Calculated properties

At the RPBE//r²SCAN+rVV10 level, the removal of one surface atom as Ru(g) on Ru(10-10) slab, initially bare, with N surface coverage of 8.7 atoms per square nanometre (simulation cell with a 0.92 nm² cross-section parallel to the surface) (remark: not checked against measurements; an upper bound; its electronic state is in doubt; r2SCAN+rVV10's magnetism here may be an artefact) shows a ΔE_removal at the most favorable site found, with any ligands drawn from the surface of 6.56 eV.
According to rev-vdW-DF2//r²SCAN+rVV10, the reaction Ti(NMe2)4* → Ti vacancy + Ti(NMe2)4(g) at a top Ti atom (originally bonded to 4 O and 2 F) on fluorinated anatase TiO2(101), with 10.3 F per nm² (1.16 nm² cell) (remark: not checked against measurements; a state may be metastable) has a desorption energy of the volatile etch product of 1.74 eV.
According to rev-vdW-DF2, the band of the antisymmetric Ru-C stretch of CH bonded to two C and Ru (mixed with the skeletal bend at CH bonded to two C and Ru; 2 modes per cell) at the reacting site after the step RuCp2 → Ru(C5H5)* + C5H5* on bare (111)-oriented Ir (cell covering 1.0 square nanometres) (remark: such values missed their lab check in r2SCAN+rVV10; the product may have lower forms) has an intensity-weighted ⟨ν̃_harm⟩ of 323 cm⁻¹.
According to rev-vdW-DF2, atomic oxygen adsorbed on the Ni–Si-terminated (010) surface of NiSi (axes b < a < c, the most weakly bound atom of an adsorbed layer of 10.4 O atoms/nm² (6 per cell), with the others left on the surface, most stable site) has a largest O-induced displacement of a host atom (all O atoms in the cell combined) of 0.95 Å and an O-induced host strain energy (supercell total for all O atoms) of 2.19 eV.
According to r²SCAN+rVV10, the reaction Si-C + H2 → Si-H + H-C of one molecule with one Si-C bond in amorphous hydrogenated silicon carbonitride (a-SiCN:H) containing 21 at.% hydrogen (Si46N32C26H28 model) (at one 2.09 Å Si–C linkage selected for a low-energy saddle point, target Si bonded to 2 N and 2 C, leaving C to 1 H and 3 Si, with Si–C–X angles of 101°, 111° and 129°) (remark: the glass is a bond-switching model; this glass's gap and easiest reactions may be those of defects) has a zero-point contribution to the precursor-state energy (referenced to the gas-phase molecule and pristine glass) of 0.18 eV and a ΔZPE of reaction (vs. free molecule + bare glass) of 0.31 eV.
According to GGA-PBEsol, interstitial C at the Si-terminated CoSi2(111)/Ta-terminated WC-type TaN(0001) coincidence interface (solute coverage 1 atom per 0.86 nm², 7:12 coincidence cell, 10.9° rotation, TaN strained -2.2% and -2.2%) (remark: the same calculation in r2SCAN missed its lab check; an idealized interface, with no sites tried inside the TaN; it's nearly two separate defects in one place; the conductor would break within itself first) has a ΔW_sep per solute atom (Rice-Wang), solute on the CoSi2 fracture surface, negative for embrittlement of 0.70 eV.
According to GGA-PBEsol, WC (space group P-6m2) (WC-type structure, in biaxial tension in (10-10), equal strains in the plane, free along its normal) (remark: not checked against measurements; in r2SCAN an instability sets in before the peak) has an ideal biaxial strength (first maximum of the true stress) of 70.6 GPa and a biaxial engineering strain at peak stress of 16 %.
According to ωB97M-V/C-PCM//B3LYP-D4, acid hydrolysis of the Si–N bond in the silicon nitride cluster model Si(NHSiH3)2F-NHSiH3 by H3O⁺ in aqueous solution (3 added explicit waters, c(etchant) = 1 mol/L, along the associative path) (remark: this method missed its lab check; the change with temperature is unreliable; ωB97M-V's Si-N barriers are far below those from measured etch rates) has a base-10 logarithm of the per-bond Eyring rate in s⁻¹ at 80 °C and an etchant concentration of 1 mol L⁻¹ of 4.9 and a base-10 logarithm of the per-bond Eyring rate in s⁻¹ at 160 °C and an etchant concentration of 1 mol L⁻¹ of 4.7.
At the r²SCAN+rVV10 with HSE06 band edges level, interstitial Pt in cristobalite-like GeSe2 (space group I-42d) (remark: a lower state may be missing) shows a zero-phonon line (ZPL) for hole capture at q = -2 of 1.67 eV, a Franck–Condon shift for hole capture at charge -2 of 0.45 eV, an average phonon energy for hole capture in charge state -2 of 17 meV, a HR factor S, lower limit (h⁺ capture, charge state -2) of 26.3, a classical nonradiative hole-trapping barrier (defect charge -2 before capture) of 0.83 eV and a full width at half maximum of the emission band at 300 K for hole capture at charge -2 of 0.37 eV.
At the LAK on r²SCAN+rVV10 geometries level, hexagonal WSe2 (2H, P63/mmc) with 12.5% Ti occupancy of the W site (2.0×10²¹ Ti atoms/cm³) (layered bulk, neutral dopants in a periodic supercell, undoped r2SCAN+rVV10 lattice parameters, without SOC) (remark: not checked against measurements; its carriers are neither clearly free nor bound; the valence band edge is ill-defined) shows a ΔE on doping of the lowest split VBM level of -0.659 eV, a spectral weight of the lowest VBM-derived level of 15 %, a shift of the second-lowest VBM sublevel (doped − undoped) of 0.381 eV and a spectral weight of the second-lowest VBM-derived level of 83 %.
At the r²SCAN+rVV10 on r²SCAN geometries level, cleavage through a sheet of Ta on Rh sites in the (111) plane of Rh (space group Fm-3m) (4.0 Ta per nm² or 1 per 4 primitive cells of the plane, neutral cell, cut between atomic planes 2.19 Å apart) (remark: not checked against measurements; r2SCAN probably overstates the clean faces' magnetism) shows a relaxed W_sep (total for the two surfaces) of 5.62 J/m².
According to r²SCAN-D4//ωB97X-D3(BJ), the gas-phase oxidative addition Ir(EtCp)(CO) + H2O → IrH(EtCp)(OH)(CO) (remark: the same calculation in ωB97M-V missed its lab check on activation energies; strong spin-orbit coupling is left out) has an activation enthalpy ΔH‡ at 298 K for the singlet pathway from isolated reactants of -41.6 kJ/mol.